r²SCAN run on monoclinic FeAgCsF6 (C2/c, #15) finished: D_calc = 4.43 g/cm³, signed distance to the hull of all other phases (positive above) = -1 meV per atom, cohesive energy = 3.83 eV per atom
GGA-PBE run on tetragonal Ru2Ni2EuB4 (P4_2mc, #105) finished: total magnetic moment per atom = 0.00 μB/atom
r²SCAN run on Y2InAs (Pmmn) finished: atomic volume = 26.4 Å3/atom
r2SCAN+rVV10 run on rhombohedral AsIO6 (R3, #146) finished: D_calc = 4.94 g/cm³, cohesive energy = 3.29 eV per atom
r2SCAN+rVV10 run on tetragonal Cu2BaO2Br (I4/m, #87) finished: D_calc = 5.05 g/cm³, signed distance to the hull of all other phases (positive above) = 72 meV per atom, cohesive energy = 4.42 eV per atom, electronic density of states at the Fermi level N(EF) = 0.21 per eV per atom
HSE06 under pressure (with r2SCAN+rVV10's cells and pressures) run on tetragonal ZnTl2Br4 (P4_2/mcm, #132) finished: dE_g/d ln V of the lowest direct gap (HSE06) = 5.97 eV
r²SCAN run on LiMnF3 (Fddd) finished: formation energy per atom = -2.95 eV per atom
r²SCAN run on rhombohedral BiPbPd3S2 (R-3m, #166) finished: atomic volume = 20.7 Å3/atom
r²SCAN run on rhombohedral Sr2BN2H (R-3m, #166) finished: D_calc = 3.20 g/cm³, signed distance to the hull of all other phases (positive above) = 77 meV per atom, cohesive energy = 4.69 eV per atom
the RPA on formation and cohesion (on PBEsol's orbitals) run on orthorhombic PdRhSi (Pnma, #62) finished: E_f (RPA) = -0.70 eV per atom, RPA atomization energy per atom = 5.13 eV per atom
r2SCAN+rVV10 run on monoclinic P2O2Cl2F2 (P2_1/m, #11) finished: D_calc = 2.23 g/cm³, cohesive energy = 4.02 eV per atom
r2SCAN0 run on cubic ZrNaRbF6 (F-43m, #216) finished: formation energy per atom = -3.73 eV per atom
r2SCAN+rVV10 run on orthorhombic InTl2Br3 (Amm2, #38) finished: calculated lowest direct bandgap = 1.83 eV
GGA-PBE run on monoclinic GdLaAsTe (P2_1/m, #11) finished: largest local moment = 6.91 μB, magnetisation μ0M = 0.00 T, absolute value of the spin polarization at EF = 0.0 %, lowest energy among non-FM spin configurations, referenced to FM = -6 meV per magnetic atom
GGA-PBE run on rhombohedral nickel diphosphide (R-3m, #166), spin-restricted finished: formation energy per atom = -0.28 eV per atom; vs measured: NiP2 (C2/c): formation enthalpy = -40 kcal/mol (298 K)
r²SCAN run on Na2PdGeO4 (P4/nmm), no spin finished: formation energy per atom = -1.49 eV per atom
r²SCAN run on tetragonal CoTa4Si (P4/mcc, #124) finished: atomic volume = 15.8 Å3/atom
LAK run on Na5ZnSiP (P-6m2) finished: D_calc = 2.32 g/cm³, signed distance to the hull of all other phases (positive above) = 24 meV per atom
r²SCAN run on tetragonal ZnK3H5 (I4/mcm, #140) finished: high-frequency dielectric constant ε∞ (r2SCAN) = 2.86
r2SCAN+rVV10 run on trigonal Mn4CaSrN4 (P-3m1, #164) finished: largest local moment = 3.42 μB, magnetisation μ0M = 0.00 T, lowest energy among non-FM spin configurations, referenced to FM = -631 meV per magnetic atom
r2SCAN+U run on tetragonal He2NiFeF6 (P4/mmm, #123) finished: formation energy per atom = -1.73 eV per atom
r²SCAN run on Li8CeC (I4/mmm) finished: formation energy per atom = 0.01 eV per atom
r2SCAN+rVV10 run on SrLu2O2F4 (P-3m1) finished: D_calc = 7.57 g/cm³, signed distance to the hull of all other phases (positive above) = 45 meV per atom, cohesive energy = 6.45 eV per atom
r²SCAN run on W6OsBe (Pm-3) finished: total magnetic moment per atom = 0.00 μB/atom
GGA-PBE run on hexagonal Ir3TmB2 (P6/mmm, #191) finished: D_calc = 15.83 g/cm³, signed distance to the hull of all other phases (positive above) = -39 meV per atom, electronic density of states at the Fermi level N(EF) = 0.29 per eV per atom
r2SCAN+rVV10 run on orthorhombic CuSi2O5 (Cmc2_1, #36) finished: D_calc = 3.21 g/cm³, cohesive energy = 5.93 eV per atom
r²SCAN run on K2InH2(BH4) (P21/m) finished: atomic volume = 17.4 Å3/atom
r2SCAN+U+rVV10 run on Li3CoO4 (P2/c) finished: total magnetic moment per atom = 0.00 μB/atom
r2SCAN+U run on monoclinic FeMnCoF6 (Cm, #8) finished: lowest energy among non-FM spin configurations, referenced to FM = -13 meV per magnetic atom
GGA-PBE run on β-dipotassium carbonate finished: D_calc = 2.31 g/cm³, signed distance to the hull of all other phases (positive above) = -346 meV per atom, cohesive energy = 4.94 eV per atom; vs measured: K2CO3 (P21/c): density = 2428 kg/m³ (293 K)
r²SCAN run on orthorhombic AlRh3Fe8 (Imm2, #44) finished: formation energy per atom = -0.23 eV per atom
r²SCAN run on stronalsite (Al4SrNa2Si4O16) finished: total magnetic moment per atom = 0.00 μB/atom